First-principles data

PBE0-D3(BJ)//ωB97X-D3(BJ) predicts that the reaction WFCl4(g) + e⁻ → WCl4⁺(g) + F⁻(g) + e⁻ (remark: not checked against measurements) has an Eth (thermochemical, 0 K) of 9.10 eV.

CCSD(T)//ωB97X-D3(BJ) gives the gas-phase dissociative electron attachment e⁻ + SiEtF3 → SiF3 + C2H5⁻ (remark: not checked against measurements) an Eth (thermochemical, 0 K) of 4.42 eV.

PBE0-D3(BJ)//ωB97X-D3(BJ) gives the gas-phase dissociative ionization e⁻ + TiF4(thf) → TiF3(thf) + F⁺ + 2 e⁻ (thf: tetrahydrofuran) (remark: not checked against measurements) an Eth (thermochemical, 0 K) of 22.70 eV.

PBE0-D3(BJ)//ωB97X-D3(BJ) predicts that the gas-phase dissociative electron attachment e⁻ + Fe(CO)4(NCMe) → Fe(CO)3(NCMe)⁻ + CO (NCMe: acetonitrile) (remark: not checked against measurements; the double hybrid and the other functionals disagree) has an Eth (thermochemical, 0 K) of 0.27 eV.

PBE0-D3(BJ)//ωB97X-D3(BJ) gives the gas-phase dissociative ionization e⁻ + W(SiMe3)F5 → W(SiMe3)F4 + F⁺ + 2 e⁻ (remark: not checked against measurements) an Eth (thermochemical, 0 K) of 21.64 eV.

B2GP-PLYP-D3(BJ)//ωB97X-D3(BJ) gives the gas-phase ion-pair formation e⁻ + Nb(NtBu)Cl → Nb(NtBu)⁺ + Cl⁻ + e⁻ (remark: not checked against measurements) an Eth (thermochemical, 0 K) of 7.69 eV.

PBE0-D3(BJ)//ωB97X-D3(BJ) gives the gas-phase dissociative electron attachment e⁻ + Ru(allyl)Br(CO)3 → Ru(allyl)(CO)3 + Br⁻ (remark: not checked against measurements) an Eth (thermochemical, 0 K) of -0.31 eV.

ωB97M-V//ωB97X-D3(BJ) predicts that gas-phase negative ion formation via e⁻ + CrO2Br2 → CrO2Br⁻ + Br (remark: not checked against measurements; unsure, as CCSD(T) disagrees; the double hybrid and the other functionals disagree) has an Eth (thermochemical, 0 K) of -1.61 eV.